We ran r2SCAN+rVV10 on the etch step *AlBr2 + *Br → AlBr3(g) (the Al is an adatom, and takes Br from the terrace) on Al(111) with 0.9×10¹⁴ Br/cm² on its terrace (periodic surface cell, 1.10 nm² in area) and found that its Al-Br distance at the transition state (a bond that the reaction forms) is 3.25 Å, its Al-Br distance at the transition state (a bond that the reaction breaks, shorter of two) is 2.44 Å, its Al-Br distance at the transition state (a bond that the reaction breaks, longer of two) is 4.07 Å and its lower bound on the transition state's imaginary frequency is 98 cm-1.
We ran r2SCAN+rVV10 on the etch step *AlBr + *Br → AlBr2(g) (the Al is an adatom, and takes Br from the terrace) on RuAl(110), terrace coverage 4.0 Br/nm² (periodic surface cell, 1.00 nm² in area) (remark: other bonds change too; r2SCAN+rVV10's magnetism here may be an artefact; the saddle may be that of another motion) and found that its Al-Br distance at the transition state (a bond that the reaction forms) is 2.27 Å, its Ru-Br distance at the transition state (a bond that the reaction breaks, shorter of two) is 5.29 Å, its Ru-Br distance at the transition state (a bond that the reaction breaks, longer of two) is 5.34 Å and its lower bound on the transition state's imaginary frequency is 42 cm-1.